DFT results

According to rev-vdW-DF2, CH3 adsorbed on Ru/Si-terminated CsCl-type RuSi(110) precovered with 16.5 Ru per nm² (0.97 nm² cell) (remark: the program warned about an electronic state) has a d(C_ads–Ru_surf), shortest of 2.10 Å, a d(H_ads–Ru_surf), shortest of 1.90 Å and a maximum C–H bond distance in the adsorbate of 1.17 Å.

According to rev-vdW-DF2, CHCHCC on Al/Ru-terminated RuAl(110) has a d(C_ads–Ru_surf), shortest of 1.90 Å, a d(C_ads–Al_surf), shortest of 2.18 Å, a longest carbon-carbon bond length in the adsorbate of 1.44 Å and a maximum C–H bond distance in the adsorbate of 1.11 Å.